First-principles data

r2SCAN+rVV10 predicts that KMgNpTe3 (P21/m) has an electron mass (along b) of 0.94 m_e, an electron mass (at 2° from a) of 1.0 m_e and an electron mass (at 2° from the normal to the ab plane) of 5.1 m_e.
r2SCAN+rVV10 predicts that C10H11ClN2OS (P-1) has an electron mass (at 14° from the normal to the bc plane) of 3.0 m_e, an electron mass (at 10° from c) of 5.8 m_e and an electron mass (at 8° from the normal to the ac plane) of 22 m_e.
DFT (r2SCAN) predicts that Cd2SnGeP4 (I-4) has an electron mass (in the ab plane) of 0.10 m_e and an electron mass (along c) of 0.093 m_e.
r2SCAN+U gives MnGeO3 (C2/c) an electron mass (at 2° from the normal to the ab plane) of 0.34 m_e, an electron mass (at 2° from a) of 0.38 m_e and an electron mass (along b) of 0.40 m_e.
DFT (r2SCAN) gives Sr3TcH7 (P63/mmc) an electron mass (in the ab plane) of 1.1 m_e and an electron mass (along c) of 0.78 m_e.
DFT (r2SCAN) predicts that BiTiRuO6 (P312) has an electron mass (in the ab plane) of 2.8 m_e and an electron mass (along c) of 2.7 m_e.
DFT (r2SCAN) gives K3PdH3 (P42/mnm) an electron mass (in the ab plane) of 1.5 m_e and an electron mass (along c) of 0.34 m_e.
r2SCAN+U predicts that Ca2VWO6 (C2/m) has an electron mass (at 3° from the normal to the bc plane) of 0.89 m_e, an electron mass (along b) of 1.4 m_e and an electron mass (at 3° from c) of 1.5 m_e.